## Fe6GeSi (P4/mmm)
OFR2 results
magnetic moment: 1.29 μB per atom

## FeSbO3 (Pnma)
r2SCAN+U results
magnetic moment: 0.00 μB per atom

## Cs3OBr (P63/mmc)
r2SCAN results
magnetic moment: 0.00 μB per atom

## BaSi6N8 (#44)
r2SCAN results
magnetic moment: 0.00 μB per atom

## CaMg2N2 (P-3m1)
r2SCAN results
magnetic moment: 0.00 μB per atom

## ScAl2F9 (#164)
r2SCAN results
magnetic moment: 0.00 μB per atom

## YInS3 (#62)
r2SCANh results
magnetic moment: 0.00 μB per atom

## Co23B6 (Fm-3m)
r2SCAN results
magnetic moment: 1.19 μB per atom